formula  symmetry  case  method  remark  result
Ag₃F₇Si  Cm  +4.5% biaxial strain in the (100) plane, other dimensions held  PBEsol  -  E_strained − E_unstrained 14.06 meV/atom; mean in-plane stress σ∥ (positive = tensile) 2.718 GPa
ordered BaZr₀.₅Ti₀.₅O₃  Fm-3m  +1.5% uniaxial strain along [111]  rigid-ion Morse (force field)  -  E_strained − E_unstrained 2.474 meV/atom; axial stress under uniaxial loading (tensile positive) 3.852 GPa
BN  P-6m2  -4.5% uniaxial strain along [1-100], other dimensions held  rev-vdW-DF2  -  E_strained − E_unstrained 53.50 meV/atom; axial stress under uniaxial loading (tensile positive) -44.21 GPa
GaMg₂N₄P  Pmn2₁  -0.8% biaxial strain in the (001) plane  r2SCAN+D3(BJ)  -  E_strained − E_unstrained 1.654 meV/atom; mean in-plane stress σ∥ (positive = tensile) -3.096 GPa
Ca₃Cu₂P₄Zn₂  P-3m1  -3% uniaxial strain along [0001]  r2SCAN  -  E_strained − E_unstrained 5.780 meV/atom; axial stress under uniaxial loading (tensile positive) -3.328 GPa
Mn₃Nb₂V  P4/mmm  +2% biaxial strain in the (110) plane  MACE-MPA-0 (machine-learned potential)  -  E_strained − E_unstrained 9.142 meV/atom; mean in-plane stress σ∥ (positive = tensile) 5.088 GPa
Br₆CsGeSc  P312  +4.5% shear strain between [11-20] and [0001]  PET-OMAD-S (machine-learned potential)  -  E_strained − E_unstrained 1.158 meV/atom; shear stress 0.204 GPa
ordered Si₀.₅Ge₀.₂₅Sn₀.₂₅  Fmm2  +1.5% uniaxial strain along [001]  PET-OMat-S (machine-learned potential)  -  E_strained − E_unstrained 1.219 meV/atom; axial stress under uniaxial loading (tensile positive) 1.147 GPa
3C-CSi  -  +1% biaxial strain in the (110) plane  Tersoff (force field)  -  E_strained − E_unstrained 3.435 meV/atom; mean in-plane stress σ∥ (positive = tensile) 5.534 GPa
ordered Mg₀.₅Zn₀.₅Se  P-4m2  +0.75% biaxial strain in the (001) plane  mBEEF  -  E_strained − E_unstrained 0.986 meV/atom; mean in-plane stress σ∥ (positive = tensile) 0.602 GPa
graphite (C)  P6₃/mmc  -1% uniaxial strain along [1-100]  LDA  -  E_strained − E_unstrained 2.885 meV/atom; axial stress under uniaxial loading (tensile positive) -10.84 GPa
ordered InSbS₁.₅Se₁.₅  R3m  +1% biaxial strain in the (0001) plane  PET-OMat-S+D3(BJ) (machine-learned potential)  -  E_strained − E_unstrained 1.501 meV/atom; mean in-plane stress σ∥ (positive = tensile) 1.006 GPa
MgLaCuP2  P3m1  -2.4% biaxial strain in the (11-20) plane  PBEsol+D3(BJ)  -  E_strained − E_unstrained 12.91 meV/atom; mean in-plane stress σ∥ (positive = tensile) -4.518 GPa
cubic AlP  -  -1.6% biaxial strain in the (111) plane  GFN1-xTB (tight binding)  -  E_strained − E_unstrained 5.372 meV/atom; mean in-plane stress σ∥ (positive = tensile) -2.610 GPa
Br₆Ga₂Pb  R3  -1.5% biaxial strain in the (0001) plane  rVV10  -  E_strained − E_unstrained 1.459 meV/atom; mean in-plane stress σ∥ (positive = tensile) -0.493 GPa
GaAl3As2PSb  Pm  -0.5% biaxial strain in the (001) plane  r2SCAN  -  E_strained − E_unstrained 0.598 meV/atom; mean in-plane stress σ∥ (positive = tensile) -0.813 GPa
H₂HfSe  R-3m  -3% biaxial strain in the (0001) plane, other dimensions held  rVV10  -  E_strained − E_unstrained 18.98 meV/atom; mean in-plane stress σ∥ (positive = tensile) -8.283 GPa
monoclinic Ga2S3  Cc  -1.2% biaxial strain in the (001) plane  r2SCAN  -  E_strained − E_unstrained 1.573 meV/atom; mean in-plane stress σ∥ (positive = tensile) -0.994 GPa
ordered HgS₀.₂₅Se₀.₂₅Te₀.₅  I-42m  -1.2% uniaxial strain along [110]  HSE06  -  E_strained − E_unstrained 0.527 meV/atom; axial stress under uniaxial loading (tensile positive) -0.523 GPa
fcc Pd  -  +2.4% uniaxial strain along [110]  GFN1-xTB (tight binding)  -  E_strained − E_unstrained -0.240 meV/atom; axial stress under uniaxial loading (tensile positive) 0.663 GPa
B3 BeSe  -  +1.2% biaxial strain in the (111) plane  SevenNet-l3i5 (machine-learned potential)  -  E_strained − E_unstrained 2.646 meV/atom; mean in-plane stress σ∥ (positive = tensile) 2.000 GPa
AlB₇N₈  P3m1  -0.5% biaxial strain in the (0001) plane  GFN1-xTB (tight binding)  -  E_strained − E_unstrained 0.862 meV/atom; mean in-plane stress σ∥ (positive = tensile) -4.264 GPa
F₆NaRb₂Tl  R-3  -2.25% biaxial strain in the (0001) plane  PBEsol  -  E_strained − E_unstrained 3.439 meV/atom; mean in-plane stress σ∥ (positive = tensile) -1.428 GPa
body-centered cubic Na  -  -0.75% biaxial strain in the (111) plane  r2SCAN+D3(BJ)-ATM  doubtful: the k-mesh, or the interpolation on it, may be too coarse  E_strained − E_unstrained 0.174 meV/atom